## kyanite-type Al2GeO5
TASK results
calculated difference between the minimum direct gap and the fundamental gap with the TASK functional: 0.10 eV

## rhombohedral sodium niobate in R3c, no. 161
r2SCAN+rVV10 results
calculated bandgap: 3.3 eV
lab value: NaNbO3 (orthorhombic perovskite, Pbcm): band gap = 3.45 eV